Simulation summary

We ran PBEsol+DMFT on ZrCuF₆ (P3̄) and found that its calculated band gap is 4.61 eV.
We ran r2SCAN on TaNbCo3Al3 (P4mm) (+1% biaxial strain in the (001) plane) and found that its calculated band gap is 0.00 eV.
We ran HSE06 on GaAgTe₂ (P4̄m2) and found that its calculated band gap is 0.53 eV. In experiments on GaAgTe2 (chalcopyrite, I-42d), the band gap is 1.32 eV (300 K).
When CsCl-type RuV is calculated with HSE12, the calculated band gap is 0.00 eV. Experimentally, RuV (Pm-3m) has a band gap of 0 eV (CsCl type, a metal, no gap).
When Os₄Sr₂GeP₃ (Amm2) is calculated with HSE06, the calculated band gap is 0.00 eV.
When BaPdS2O (Cmcm) is calculated with vdW-DF3-opt2, the calculated band gap is 0.00 eV.
We ran B1WC on ZnCu₂SiS₃Te (Cc) and found that its calculated band gap is 1.09 eV.
We ran r2SCAN on Al₄PtNiCo₄Ir₂Ti₄ (I4̄2m) and found that its calculated band gap is 0.00 eV.
We ran HISS on WNb₁₁ (Immm) and found that its calculated band gap is 0.00 eV.
When InAl₃Zn₄La₄ (Pm) (uniaxial [100] strain of -2.25%) is calculated with HISS, the calculated band gap is 0.00 eV.
We ran HSE06 on AmOCl (P4/nmm) (remark: doubtful) and found that its calculated band gap is 2.28 eV.
We ran PBEsol on Cd₃NiTi₈ (P4/mmm) and found that its calculated band gap is 0.00 eV.
We ran HSE06+D3(BJ) on TaLuS₄ (P2/m) (at the lattice parameters of ScTaS₄) and found that its calculated band gap is 0.38 eV.
We ran r²SCAN+rVV10 on TiPt2S2Se4 (Cm) and found that its calculated band gap is 0.63 eV.
When GaAlS₂Se (Cmc2₁) (-1.6% isotropic strain within the (010) plane) is calculated with DD-r²SCANH, the calculated band gap is 3.69 eV.
When TlCr (Fd3̄m) is calculated with HSE06, the calculated band gap is 0.00 eV.